DFT results

1. F⁻-induced Si–N bond scission in Si(NH₂)₃-NHSiH₃ (a cluster representing silicon nitride) in water, microsolvated by 3 extra waters, 1 mol/L etchant, associative route: r2SCAN-D4/SMD//B3LYP-D4 (remark: this method missed its lab check) free energy of the product complex with respect to the isolated reactants at 25 °C -1.4 kJ mol⁻¹
2. Mg-substituted polar orthorhombic HfO₂ with Mg on 3.12% of cation sites and 1.56% of the O sites vacant to compensate it, ε = 0% (biaxial), (001) film, Hf₃₁MgO₆₃ SQS supercell, uniform P reversal, oxygen moving across the cation planes via a Pbcm structure: r2SCAN+rVV10 saddle-point volume per cation site 32.42 Å³, theoretical band gap (at the transition state) 3.96 eV
3. Lu₅Ge₃C (P6₃/mcm, hexagonal), crystal structure from r2SCAN: r2SCAN with spin–orbit coupling + Boltzmann transport with a constant mean free path (remark: the same calculation in r2SCAN missed its lab check; so anisotropic that a polycrystal's value can lie far from the mean) ordinary Hall effect (OHE) coefficient in a weak a-axis magnetic field at 295 K (negative for electrons) 9.99 ×10⁻¹⁰ m³/C, ordinary weak-field Hall coefficient at 295 K with the field along the c axis (negative for electron-like carriers) -13.7 ×10⁻¹⁰ m³/C, ordinary Hall coefficient R_0 in the weak-field limit at 295 K, averaged over directions (negative for electron-like carriers) 2.09 ×10⁻¹⁰ m³/C
4. RuO* on B-precovered Ru(0001), 23.6 B nm⁻², cell cross-section 1.02 nm^2: rev-vdW-DF2 (remark: this method missed its lab check on clean surfaces; the surface itself rearranges; the layer has a lower arrangement that the search missed; the search may have missed a lower arrangement of the layer) formation energy referenced to solid Ru and gas-phase H₂O and H₂ -0.82 eV, adsorption energy relative to that on the clean surface (positive = destabilized) -2.04 eV
5. bare Cu(111), reaction C5H9O2* + H2O → tBuCOOH + OH* at a full inhibitor layer of pivalic acid (bound by tBuCOOH → C5H9O2* + ½ H2; 3.4 per nm²), 1.48 nm² cell, gas at 10 Pa: transition-state theory on optB88-vdW//r2SCAN+rVV10 (remark: r2SCAN+rVV10 missed its lab check on layers' densities and losses) E_a,des of the gaseous product at 250 °C (Arrhenius) 1.03 eV, log10 k in s⁻¹ for the product desorption step at 250 °C 7.9
6. alpha-quartz SiO₂, boron–boron defect pair (B_Si–B_Si), q = -1, point group C1: r2SCAN meta-GGA ⟨d(B–O)⟩ (3 neighbors, defect B with the smaller minimum B–O distance) 1.441 Å, ⟨d(B–O)⟩ (3 neighbors, defect B with the larger minimum B–O distance) 1.445 Å, net μ_spin 1 Bohr magnetons
7. missing O atom with F added, near the boundary of amorphous SiO₂ on amorphous InGaZnO₄ (model 2), at a depth of 0.5 Å in amorphous InGaZnO₄ from interface 2: r2SCAN meta-GGA (remark: one site in one model; not checked against measurements) binding energy of F relative to a free F atom (positive if bound), charge state +1 before and after binding 6.85 eV
8. Y,Gd-codoped polar orthorhombic (Pca2_1) HfO₂ with Y on 6.25% and Gd on 6.25% of the cation sites and compensating vacancies on 3.12% of the O sites, zero stress, one Hf₂₈Y₂Gd₂O₆₂ special quasirandom structure (SQS): DFT (PBEsol) mean static dielectric constant at fixed strain 23.2, clamped static relative permittivity along a (long axis) 20.3, ε_22(0), electronic plus ionic, at fixed strain 23.8, static dielectric constant parallel to the polarization axis c at constant strain 25.4
9. isolated slab of 6 cation layers cleaved from bulk rutile TiO₂ (P42/mnm) along the (101) plane, (2×1) surface cell of 50 Å², 2 NH₃ adsorbed per side: LDA on r2SCAN+rVV10 geometries (remark: not checked against measurements) E_surf (mean of both faces, relative to the crystal and free NH3 at 0 K) 0.30 J/m2, ΔE per adsorbed NH₃ with respect to the clean film (negative when adsorption is favored) -1.656 eV
10. gaseous GaMeCl, name: chloro(methyl)gallium: ωB97M-V//ωB97X-D3(BJ) Ga 4s character of the vertically ionized orbital 31 %, Ga 4p character of the vertically ionized orbital 26 %, C 2p character of the vertically ionized orbital 17 %, Cl 3p character of the vertically ionized orbital 13 %, vacated-MO fraction outside the free atoms' occupied AO shells (vertical ionization) 7 %, rms radius of the hole orbital for vertical ionization 1.9 Å
11. anatase TiO2 with 1 Ca for Ti and 2 Ta for Ti in 8 formula units, lowest arrangement found, stress-free, space group P1: r2SCAN+rVV10 (remark: not checked against measurements) average bond length at the Ti sites 1.933 Å, shortest bond distance involving titanium 1.757 Å, ECoN(Ti) 5.5, maximum Ti displacement from the ideal position 0.29 Å, average bond length at the Ta sites 1.971 Å, shortest bond distance involving tantalum 1.901 Å
12. gas-phase reaction Ru(acac)3 → Ru(acac)2(CH3) + CH3C(O)CHCO, acac: acetylacetonate: transition-state theory on ωB97M(2)//ωB97M-V with Lindemann falloff (remark: the same calculation in ωB97M-V missed its lab check on main-group rates; the saddle lies below the separated products; a bond opens before this saddle, over an unknown barrier) log10 of the upper limit to the rate constant in s⁻¹ at 300 °C in 100 Pa of N₂ -7.7